Simulation summary

monoclinic In2SnGeTe4 (P2/m) by SevenNet-l3i5 (machine-learned potential) => ΔEf -0.25 eV/atom
trigonal intermetallic SrMg3Cu8 (P3m1), Mn substitutional on Mg (next to 12 Cu and 4 Mg), 1 of 9 replaced by r²SCAN+rVV10 => density of states within about 0.4 eV of the Fermi energy 0.352 states/eV per atom, spin polarization around the Fermi energy -9.54 %, total magnetization of the cell 4.398 Bohr magnetons, maximum local spin moment 4.305 Bohr magnetons
orthorhombic tungsten molybdenum vanadium telluride WMo2VTe8 (Pmm2) by BEEF-vdW => density of states within about 0.4 eV of the Fermi energy 0.396 states/eV per atom, spin polarization around the Fermi energy -13.23 %, maximum local spin moment 0.859 Bohr magnetons
hexagonal Laves phase MgIr2, neutral Ir vacancy (12-fold site), 36-atom supercell, Ir-rich conditions by HSE06 (remark: doubtful: it includes the strain energy of another functional's geometry) => defect formation energy 1.25 eV
tetragonal intermetallic HfPtPdCu(100) surface (I-4m2), 5.9 Å thick by HSE06 => work function Φ 4.31 eV
Sr2SbSnP (P21/m), (010) surface, 17.6 Å film by HSE06 => surface energy 0.60 J/m^2
ZrCoGe (Pnma), (001) surface, 3.6 Å film by PBEsol => theoretical band-gap energy 0.00 eV
Na4TiO4 (P-1), neutral Na vacancy (site 1 of 4), 36-atom cell, from the pure elements by MACE-MPA-0 (machine-learned potential) => defect formation energy 2.56 eV
tetragonal intermetallic VPd(001) surface (P4/nmm), 5.9 Å thick by HISS (remark: doubtful: it includes the strain energy of another functional's geometry) => surface energy 1.75 J/m^2
tetragonal intermetallic Mg2LaZn2(100) surface (I4/mmm), 4.3 Å thick by HSE12 (remark: doubtful: it includes the strain energy of another functional's geometry) => surface energy 0.96 J/m^2
orthorhombic titanium nickel arsenide TiNiAs (Pnma) by PBEsol+DMFT => largest persistent d-electron local moment in the paramagnet 0.196 Bohr magnetons, instantaneous d-shell moment (maximum over sites) 1.641 Bohr magnetons, quasiparticle mass enhancement 1/Z 1.253
trigonal intermetallic ZnIr2Sn2(10-11) surface (P-3m1), 12.4 Å thick by LDA => density of states within about 0.2 eV of the Fermi energy 0.442 states/eV per atom
tetragonal cadmium indium oxide CdIn2O4 (I41/amd), Tl substitutional on Cd, 1 of 4 replaced by BLYP (remark: doubtful: it includes the strain energy of another functional's geometry) => substitution energy 1.25 eV
D023 MgAg3(100) surface, 10.2 Å thick by HSE06 (remark: doubtful: it includes the strain energy of another functional's geometry) => surface energy 0.95 J/m^2
tetragonal CuGa2AsSe2 (I-4m2), Br substitutional on Se, 1 of 10 replaced by MACE-MPA-0 (machine-learned potential) => substitution energy 0.16 eV
NiAs-type ScTe, B substitutional on Te, B doping level: 5.56% by r2SCAN => a-axis lattice constant 4.148 Å, unit-cell parameter c 6.798 Å, doped-site bond distance d_avg, averaged over the 6 nearest neighbours 2.491 Å, per-atom volume change ΔV/V0 -1.323 %
CuZnAs (F-43m), (110) surface, 8.1 Å film by LDA => work function Φ 4.76 eV
orthorhombic intermetallic Pt4Pd3(100) surface (Immm), 5.5 Å thick by BEEF-vdW => theoretical band-gap energy 0.00 eV
Pt6Ni2Al, (001) film, about 8 Å thick (on the ordered crystal's own axes) by rMS-RPBEl => density of states within about 0.2 eV of the Fermi energy 0.977 states/eV per atom, spin polarization around the Fermi energy -21.64 %, maximum local spin moment 0.814 Bohr magnetons
monoclinic Ge3Si3N8 (Cc) by r²SCAN+D3(BJ) => average high-frequency dielectric constant 4.369, mean long-wavelength refractive index 2.090
Ge5Si4C (R3m), (11-20) surface, 3.8 Å film by r2SCAN => average distance from each atom to its closest neighbor 2.226 Å, film thickness measured between the outermost atomic centers 3.366 Å, minimum interatomic distance 1.841 Å
orthorhombic lead mercury selenide PbHg4Se5(100) surface (Imm2), 8.8 Å thick by r2SCAN => E_vac − E_VBM 5.42 eV
tetragonal intermetallic FeRh4ZnSn2 (P4/mmm) by PBEsol+DMFT => theoretical band-gap energy 0.00 eV
monoclinic Ga7P4As3 (Cm) by r2SCAN => a-axis lattice constant 6.787 Å, b 3.918 Å, unit-cell parameter c 22.52 Å